First-principles data

Compound & Case & Method & Remark & Result \\
\hline
scandium-doped Hf$_{0.25}$Zr$_{0.75}$O$_{2}$, antipolar orthorhombic phase (Pbca), 12.5% of cation sites doped, 3.12% of oxygen sites vacant as compensation & stress-free, one quasi-random Zr21Hf7Sc4O62 cell & r2SCAN+rVV10 & - & ECN of O 3.4; mean bond length around O 2.137 angstrom \\
Pca2₁ Hf$_{0.5}$Zr$_{0.5}$O$_{2}$ with 6.25% Ca on cation sites, compensated by vacancies on 3.12% of O sites & clamped to the polar phase's (001) plane at +2% biaxial strain, in its own lowest orientation, one quasi-random Hf15Zr15Ca2O62 cell & r2SCAN+rVV10 & - & ECN of O 3.3; mean bond length around O 2.142 angstrom \\
tetragonal (P42/nmc) Hf0.75Zr0.25O2 with Ba on 6.25% of the cation sites and compensating vacancies on 3.12% of the O sites & stress-free, one quasi-random Hf23Zr7Ba2O62 cell & r2SCAN+rVV10 & the tetragonal cell is distorted, and is tetragonal only on average & ECN of O 3.3; mean bond length around O 2.142 angstrom \\
centrosymmetric orthorhombic (Pbcn) HfO$_{2}$ with Sr dopants on 3.12% and Ta dopants on 6.25% of the metal sites & stress-free, one quasi-random Hf29Ta2SrO64 cell & r2SCAN+rVV10 & - & ECN of O 2.8; mean bond length around O 2.075 angstrom \\
Pca2₁ ZrO$_{2}$ with Sr on 6.25% and W on 6.25% of the cation sites & stress-free, one quasi-random Zr28Sr2W2O64 cell & r2SCAN+rVV10 & - & ECN of O 3.2; mean bond length around O 2.127 angstrom \\
monoclinic (P21/c) Hf$_{0.5}$Zr$_{0.5}$O$_{2}$ with Y on 12.5% of cation sites and F on 6.25% of anion sites & stress-free, one quasi-random Hf14Zr14Y4O60F4 cell & r2SCAN+rVV10 & - & ECN of O 3.4; mean bond length around O 2.144 angstrom; ECN of F 2.9; mean bond length around F 2.211 angstrom \\
Na+Sc co-substituted rocksalt ZnO (cation-site fractions: 8.33% Na, 8.33% Sc) & stress-free, one quasi-random Zn40Na4Sc4O48 cell & r2SCAN+rVV10 & - & ECN of O 5.8; mean bond length around O 2.137 angstrom \\
barium-doped Hf$_{0.5}$Zr$_{0.5}$O$_{2}$, antipolar orthorhombic phase (Pbca), 3.12% of cation sites doped, 1.56% of oxygen sites vacant as compensation & clamped to the polar phase's (111) plane at -3% biaxial strain, in its own lowest orientation, one quasi-random Zr16Hf15BaO63 cell & r2SCAN+rVV10 & - & ECN of O 3.3; mean bond length around O 2.118 angstrom \\